Calculated properties

At the DD-RSH-CAM level, Cl_{S} in 2H-molybdenum(IV) sulfide (P63/mmc, #194) (remark: this method missed its lab check on levels) shows a photoluminescence linewidth at 300 K for recombination of a valence-band hole with the defect in charge state 0 of 0.30 eV.

According to HSE, Ag_{Ta} in B-tantalum(V) oxide has a 300 K emission peak width (FWHM) for capture of a CBM electron by the -2 charge state of 0.68 eV.